Calculated properties

r2SCAN run on Mn-for-Ru substitution at the Σ9 (221)[1-10] STGB of CsCl-type RuAl, solute on the Ru site 2.9 Å away from the interface plane, boundary area of 0.80 nm² per solute atom (remark: not checked against measurements) finished: segregation energy from a substitutional site in bulk RuAl (negative if bound) = -0.35 eV